Calculated properties

[MS2] GeCoSi (F-43m, No. 216): calculated E_gap = 0.00 eV
[PBE+D3] Bi3InSeTe5 (Cm): calculated E_gap = 0.45 eV
[DFT (LDA)] VMn2Al (P42/mmc) (remark: doubtful): calculated E_gap = 0.00 eV
[DFT-HSE06] hexagonal K₃Bi (P6₃/mmc, No. 194): calculated E_gap = 0.54 eV
[DFT-HSE06] InAlAsSb (Pmm2, No. 25), (001)-plane biaxial strain: +1%: calculated E_gap = 0.58 eV
[DFT-HSE06] Sc₂Ge₂O₅ (P-3m1, No. 164): calculated E_gap = 1.69 eV
[DFT-PBE] Zr3TeSe3S2 (R3): calculated E_gap = 0.21 eV
[PBE0@PBE] Cs₄HFCl₂ (Cmmm, No. 65): calculated E_gap = 5.19 eV
[PBE+D3(BJ)] VSnSe₄ (P-3m1, No. 164), (0001)-plane biaxial strain: +0.75%: calculated E_gap = 0.00 eV
[DFT-PBE] TiSiC₂ (P3m1, No. 156): calculated E_gap = 0.73 eV
[HSE06@PBE] InAl3NAs3 (Cm), +3% biaxial strain in the (001) plane: calculated E_gap = 1.02 eV
[DFT-PBEsol] W₄MoCAs₄ (P3m1, No. 156), (11-20)-plane biaxial strain: -0.75%: calculated E_gap = 0.00 eV
[GW (G0W0@PBE)] SnSi₃ (P-4m2, No. 115), shear strain of +1.8% between the [100] and [001] directions: calculated E_gap = 0.55 eV
[PBE0@PBE] Al3In5O12 (P1): calculated E_gap = 3.91 eV
[HSE06@PBE] HfZr₂Se₆ (C2/m, No. 12), +2.4% uniaxial deformation along [100], cell otherwise fixed: calculated E_gap = 0.98 eV
[DFT (LDA)] SnReSe₄ (P-3m1, No. 164), 1.5 GPa: calculated E_gap = 0.00 eV
[HSE06@PBE] BCT-ZnO: calculated E_gap = 2.49 eV [measured: ZnO (phase not stated): band gap = 3.4 eV (Zn-excess phosphor)]
[rev-vdW-DF2] SnGe₃SSe₃ (Pm, No. 6), uniaxially strained by -1.5% along [001]: calculated E_gap = 0.64 eV
[DFT-PBEsol] CdZn₂O₃ (Cm, No. 8): calculated E_gap = 0.18 eV
[HSE06@PBE] w-BN: calculated E_gap = 6.60 eV [measured: BN (h-BN, P63/mmc): band gap = 6.1 eV]
[DFT-PBE] ReRh (P4/mmm, No. 123), +2% uniaxial deformation along [110], cell otherwise fixed: calculated E_gap = 0.00 eV
[DFT-r2SCAN] CdAlInTe₄ (I-4, No. 82), 2 GPa: calculated E_gap = 1.36 eV
[PBE+D3(BJ)] MnBi₂Se₂Te₂ (R3m, No. 160), +2% biaxial strain parallel to (0001), zero out-of-plane strain: calculated E_gap = 0.49 eV
[DFT-PBEsol] Ti₄Ni₄GeSi₃ (Pm, No. 6): calculated E_gap = 0.00 eV